Calculated properties

At the DFT-HSE06 level, a (010) slab of orthorhombic Cr2O3 (chromium sesquioxide) (Immm) (7.7 Å thick layer) (remark: not the ground state) shows an E_vac − E_CBM of 2.9 eV. Experiment gives Cr2O3 (R-3c) an electron affinity of 3.93 eV. According to DFT-HSE06, Bi substituting for Sb in RbKNaSb (F-43m) (1 in 8) has a theoretical largest eigenvalue gap in the neighborhood of the Fermi level of 1.250 eV and a theoretical occupied-unoccupied gap of 1.250 eV. According to DFT-HSE06, the (110) surface of NaNiO2 (P21/c) (11.7 Å film) has a net spin moment of 0.2 μB per atom. According to HISS, the (010) surface of CoCu2Al4 (Cm) (6.9 Å film) has a vacuum work function of 4.1 eV. At the DFT-HSE06 level, tetragonal SnCs2Cl4Br2 (I4/mmm) (remark: doubtful) shows a hole effective mass mh* harmonically averaged over directions of 1.662 m_0. According to BEEF-vdW, a slab model of the (110) surface of CuIrTi4 (≈8 Å thick, Cu → Au substitution at the outermost Cu sites) has a net spin moment of 0.2 μB per atom. According to DFT-PBEsol, a (110) slab of half-Heusler PtYbSb (11.5 Å thick layer) has a surface energy per unit area of 1.0 J/m². At the DFT-HSE06 level, neutral B_Ga in orthorhombic GaBP2 (Pmc21) (32-atom supercell, referenced to the pure elements) (remark: doubtful: it includes the strain energy of another functional's geometry) shows a ΔEf of 0.6 eV. According to r²SCAN+rVV10, FePt2Au (R-3m) has a density of states N(E) averaged over approximately EF ± 0.2 eV of 0.590 states/eV per atom, an average Fermi velocity of 6.216 10⁵ m/s, a spin polarisation in the vicinity of the Fermi level of -39.19 % and a max. atomic spin moment ms of 3.297 μB. At the DFT (LDA) level, Se_O in tetragonal PtCs3O4 (I4/mmm) (1 out of 16) shows a density of states N(E) averaged over approximately EF ± 0.4 eV of 0.958 states/eV per atom. At the MS0 level, Co2PdSi2 (P4/mbm) shows a density of states N(E) averaged over approximately EF ± 0.4 eV of 0.511 states/eV per atom. According to DFT-HSE06, a (010) slab of monoclinic NiSr2Ge2 (C2/m) (8.6 Å thick layer) has a density of states N(E) averaged over approximately EF ± 0.2 eV of 0.399 states/eV per atom. At the N12 level, K2MnI3Cl3 (Fmm2) (remark: doubtful: the cell and its end members may not have kept one structure) shows an energy relative to the composition-weighted average of K2MnCl6 and K2MnI6 in their Fm-3m forms of 12.34 meV atom⁻¹. According to PET-OMAD-S (machine-learned potential), tetragonal Al4RhCuMo10 (I-42m) has a Hill shear modulus of 104.3 GPa, an isotropic Young's modulus in the Voigt–Reuss–Hill (VRH) scheme of 270.0 GPa, a highest Γ-point phonon frequency of the simulation cell of 373.5 cm-1, an energy relative to the composition-weighted average of Mo5CuAl2 and Mo5RhAl2 in their P-4m2 forms of 0.222 meV atom⁻¹, an isotropic Poisson ratio (VRH) of 0.295 and a longitudinal sound velocity vl (polycrystalline) of 6.413 km/s. According to DFT-r2SCAN, KAu2AsO4 (I-42m) has a crystal density of 7.712 g/cm3, a mean distance to the closest neighbouring atom of 2.011 Å, a lattice parameter along the a axis of 6.050 Å, a c-axis length of 6.728 Å and a mean nearest-neighbour (NN) distance of gold for a coordination number of 4 of 2.364 Å. At the SCAN level, orthorhombic MgFr2SeS (Ima2) (remark: doubtful: it includes the strain energy of another functional's geometry) shows an energy relative to the composition-weighted average of Fr2MgS2 and Fr2MgSe2 in their Ibam forms of 3.400 meV atom⁻¹. At the OFR2 level, Ge substituting for C (site 2 of 8) in WSi7C8 (Pm) (1 in 16) shows a density of states N(E) averaged over approximately EF ± 0.4 eV of 0.173 states/eV per atom. At the DFT-PBEsol level, neutral Cu_Sn in tetragonal SnCuNi2 (P4/mmm) (32-atom supercell, referenced to the pure elements) shows a ΔEf of 0.6 eV. According to HSE06+D3, rhombohedral ZrSHCl (R3m) has a lattice parameter along the a axis of 3.484 Å, a c-axis length of 19.50 Å, a crystal density of 3.883 g/cm3, a mean distance to the closest neighbouring atom of 2.301 Å and an average interlayer distance d of 6.500 Å. At the PET-OMat-S (machine-learned potential) level, TaCo5 (Cmmm) shows an enthalpy of formation of -0.1 eV/atom. At the DFT-r2SCAN level, a (001) slab of tetragonal ZrRa2O4 (I4/mmm) (13.8 Å thick layer) shows a surface energy per unit area of 0.5 J/m². At the DFT-HSE06 level, a (100) slab of orthorhombic Cu2GeSSe2 (Cmc21) (11.5 Å thick layer) shows a theoretical band gap Eg of 1.5 eV. At the GLLB-SC level, a 2D sheet of hexagonal GeI2 (germanium(II) iodide) (P63mc) (4-layer) shows a hole effective mass mh* harmonically averaged over directions of 1.360 m_0. According to DFT-HSE06, a slab model of the (100) surface of RhIr8 (~8 Å slab cut parallel to {110} of the cubic parent structure, with Ni occupying the outermost Ir sites) has a theoretical band gap Eg of 0.0 eV.